Task: estimate the r2SCAN molecular dynamics result for the recoil ejection of HfCl from the surface of originally bare monoclinic HfO2(-111) to which HCl has been added at 3.1 per nm² (25.35 eV kick of the HfCl group as a whole away from the surface along its normal, attached through 5 Hf-O bonds, Hf 2.47 Å below the topmost atom, 1.31 nm² cell at 0 K, one trajectory, fragment = kicked atoms with any co-departing ligands, minus dropped ones).
Answer: drag-back force on the escaping fragment at 277.3 fs -1.89 eV/Å and drag-back force on the escaping fragment at 317.8 fs -0.56 eV/Å